We ran r2SCAN on Dy3FeGaS7 [P63] and found that its electrons per atom (filled shells, S 3p) is 4.7 and its band centre from the valence band top (filled shells, S 3p) is -3.31 eV.
We ran r²SCAN+rVV10 on La6SbAs3Se2 [C2/m, #12] and found that its formation energy is -1.97 eV/atom.
When VMnCl4 [Imma, #74] is calculated with r²SCAN+U, the volume is 23.2 Å³/atom.
We ran r2SCAN on ordered Zr0.75Ti0.25Zn2 [R3m, #160] and found that its log moment slope with log volume is 0.53 and its hydrostatic bulk modulus is 114 GPa.